DFT results

hexagonal delafossite CuScO2 by MACE-MPA-0 (machine-learned potential) => K0 139 GPa
cobalt germanide (Co3Ge2) (No. 187), under uniaxial strain of +0.75% in the [0001] direction by optB88-vdW => near-Fermi-level density of states (DOS, window half-width ≈ 0.2 eV) 0.906 states/eV per atom, near-EF spin polarization -28.14 %, largest single-site spin moment (m_max) 0.740 Bohr magnetons
NbCoAl2 (P4/mmm) by WC => near-Fermi-level density of states (DOS, window half-width ≈ 0.2 eV) 0.770 states/eV per atom, mean Fermi speed 3.505 10⁵ m/s
CoRuSi2Ge2 (No. 166) by GGA-PBE => total density of states (TDOS) at EF 0.298 states/eV per atom